Computed values

ruthenium (P6₃/mmc), substitutional-interstitial Cu-N pair (Cu on the Ru site), 96 atoms in the defect-free supercell by r2SCAN (remark: not checked against measurements; only an order of magnitude, with no vibrational entropy) => log10 of the equilibrium association constant K = [XY]/([X][Y]) in dilute solution at 100 °C (pair and free-solute concentrations per host atom) 5.2, log10 of the equilibrium association constant K = [XY]/([X][Y]) in dilute solution at 400 °C (pair and free-solute concentrations per host atom) 3.3